Simulation summary

Compound, Symmetry, Theory, Vzz(Br) [×10²¹ V/m²], Bromine electric field gradient (EFG) asymmetry parameter, Magnitude of CQ(Br) [MHz], Highest nuclear quadrupole resonance frequency of bromine [MHz]
ordered FrI₀.₅Br₀.₅, "R-3m, rhombohedral", r²SCAN+rVV10, -0.74, 0.00, 5.52, 2.76